Ce-doped Pbcn Hf₀.₂₅Zr₀.₇₅O₂ (3.12 cat.% Ce), relaxed lattice parameters and positions (zero stress), one Zr₂₄Hf₇CeO₆₄ SQS, no configurational averaging | GGA-PBEsol (remark: not checked against measurements) | relative energy (polar Pca2_1 phase = 0): 95.7 meV per formula unit